Simulation summary

ZrHfS3Se in P3m1 was studied in r²SCAN+rVV10, where its lowest zone-center optical phonon frequency (negative if imaginary) equals 25.81 cm-1. Within DFT (PBEsol), TaW2N3 in R32 is found to have a single-crystal elastic constant C33 of 780.8 GPa, a single-crystal elastic constant C44 of 171.8 GPa, a polycrystalline Poisson's ratio ν (Hill average) of 0.274, a longitudinal wave speed c_L in a polycrystal of 6.487 km/s, an aggregate shear-wave velocity V_S of 3.622 km/s and a Θ_D (elastic) of 552.2 K.